Relaxed structures from a DFT study of the reaction IrF6* → IrF5* + F* on Al/Ir-terminated IrAl(110) precovered with 6.8 CH3 per nm²

They can include metastable forms and reference structures, such as a clean host or a free molecule. Learned potentials proposed many of the starting structures, and made any amorphous part.

A slab (Al32C7H21Ir32), relaxed in rev-vdW-DF2 with the first 32 atoms held:
92
Lattice="10.4141 0 0 -3.4714 9.8185 0 0 0 22.5" pbc="T T F"
Ir 0.868 1.227 6
Al 3.471 1.227 6
Ir 6.075 1.227 6
Al 8.678 1.227 6
Al 0 3.682 6
Ir 2.603 3.682 6
Al 5.207 3.682 6
Ir 7.81 3.682 6
Ir -0.868 6.136 6
Al 1.736 6.136 6
Ir 4.339 6.136 6
Al 6.943 6.136 6
Al -1.736 8.591 6
Ir 0.868 8.591 6
Al 3.471 8.591 6
Ir 6.075 8.591 6
Al 0 0 8.126
Ir 2.603 0 8.126
Al 5.207 0 8.126
Ir 7.81 0 8.126
Ir -0.868 2.455 8.126
Al 1.736 2.455 8.126
Ir 4.339 2.455 8.126
Al 6.943 2.455 8.126
Al -1.736 4.909 8.126
Ir 0.868 4.909 8.126
Al 3.471 4.909 8.126
Ir 6.075 4.909 8.126
Ir -2.603 7.364 8.126
Al 0 7.364 8.126
Ir 2.603 7.364 8.126
Al 5.207 7.364 8.126
Ir 0.904 1.202 10.198
Ir 6.072 1.232 10.211
Ir 2.591 3.688 10.207
Ir 7.793 3.694 10.196
Ir -0.873 6.137 10.211
Ir 4.333 6.14 10.214
Ir 0.883 8.58 10.213
Ir 6.064 8.601 10.207
Al 3.479 1.224 10.303
Al 8.684 1.234 10.27
Al -0.005 3.675 10.271
Al 5.199 3.688 10.305
Al 1.732 6.133 10.326
Al 6.934 6.142 10.304
Al -1.73 8.585 10.303
Al 3.473 8.596 10.326
Ir 9.532 2.465 12.253
Al 0.02 0.011 12.413
Al 5.228 0.012 12.412
Ir 7.856 0.06 12.414
Al 1.732 2.432 12.413
Ir 4.341 2.451 12.388
Al 6.931 2.471 12.423
Ir 0.827 4.847 12.414
Al 3.455 4.914 12.413
Ir 6.049 4.928 12.391
Al 8.659 4.915 12.423
Al -0.004 7.34 12.413
Ir -2.6 7.363 12.387
Ir 2.596 7.369 12.44
Al 5.198 7.378 12.413
Ir -0.862 9.814 12.393
C 3.908 2.752 14.495
C 6.563 4.566 14.477
C 7.38 7.674 14.493
C -0.365 9.461 14.478
C 8.079 0.188 14.571
C 0.788 4.592 14.572
C 2.495 7.442 14.596
H 4.084 0.033 14.8
H 2.932 2.367 14.825
H 6.516 3.512 14.793
H 3.985 3.797 14.828
H 7.544 4.954 14.791
H 6.415 7.262 14.824
H -0.416 8.41 14.8
H -2.989 8.722 14.823
H 8.865 0.893 14.876
H 0.388 3.616 14.877
H 2.34 0.19 15.043
H 7.135 0.541 15.011
H 4.679 2.184 15.037
H 1.792 4.71 14.999
H 0.14 5.363 15.012
H 3.326 6.858 15.024
H 1.562 7.011 14.972
H -2.249 7.129 15.037
H 2.587 8.466 14.971
H 4.833 9.022 15.001
H 5.803 5.109 15.058
